First-principles data

* calcium hafnium sulfide (space group No. 62), T/K = 600: r²SCAN 100 × F_cubic/F_harmonic at classical thermal displacements 25, percent of heat-carrying phonon scattering due to four-phonon processes 19, coherences' conductivity κC as a percentage of total lattice thermal conductivity 27